We ran PBEsol on a slab model of the (100) surface of BCCoZr (about 10 Å thick (on the ordered crystal's own axes)) and found that its work function is 4.4 eV.

When a Fe_Ni center in NiPdZn5 (space group #123) (1 in 4) is calculated with PBEsol, the density of states within about 0.4 eV of the Fermi level is 0.406 states/eV per atom, the spin polarisation near the Fermi level is -10.20 % and the largest spin moment on one atom is 1.576 μB.

When AsGa8Sb7 (space group #38) is calculated with r²SCANh, the calculated widest gap near the Fermi level is 0.788 eV and the calculated gap between filled and empty levels is 0.788 eV.

We ran r²SCAN on the BiIn3Se(1 0 0) surface (space group #11) (13.0 Å film) and found that its surface energy is 0.5 J/m².

We ran HSE06 on an Ir_Rh center (site 1 of 5) in CoNi3Rh12 (space group #123) (8.33% Ir) (remark: doubtful) and found that its net spin moment of the cell is 14.03 μB.

We ran r²SCAN+SOC on C3Hf2V (space group #139) and found that its density of states within about 0.4 eV of the Fermi level is 0.388 states/eV per atom.

We ran PBEsol on a neutral Ta vacancy (site 2 of 4) in Ta8Nb2C5 (space group P-1) (30-atom cell, from the pure elements) and found that its formation energy is 5.5 eV.

We ran HSE06 on the AlMg3Zn(1 0 0) surface (space group #12) (10.4 Å film) and found that its calculated band gap is 0.0 eV.

We ran PET-OMat-S (machine-learned potential) on the AlFeGe(0 0 1) surface (space group #129) (10.9 Å film) and found that its surface energy is 1.2 J/m².

When the AgBO2(0 0 1) surface (space group #15) (3.8 Å film) is calculated with r²SCAN, the surface energy is 0.6 J/m².

When La3Pt2 (space group R-3) is calculated with rev-vdW-DF2, the density of states within about 0.4 eV of the Fermi level is 0.936 states/eV per atom.

When AgAlHg2S4 (space group #121) is calculated with PET-OMat-S (machine-learned potential), the lowest optical phonon at the zone centre (negative if imaginary) is 29.38 cm⁻¹.